First-principles data

Y2PdTe (R-3m) by SevenNet-0 (machine-learned potential) → E_form -1.12 eV per atom
Sr2AgGa (Amm2) by mBEEF → E_form -0.36 eV per atom
SrPtGe3 (I4mm) by r²SCAN-L → E_form -0.59 eV per atom
La2AuCu (P4/mmm) by r²SCAN+SOC → E_form -0.49 eV per atom
BaTa₂O₆ (C2/m) by DFT (LDA) (remark: doubtful: it includes the strain energy of another functional's geometry) → E_form -3.27 eV per atom
Te₄Sb₃AsBr₄ (Cm) by DFT (LDA) → E_form -0.44 eV per atom
CuGaSn (F4̄3m) by DFT-PBEsol → E_form -0.05 eV per atom
BaCaBiAsO₆ (R3) by DFT-r2SCAN → E_form -2.08 eV per atom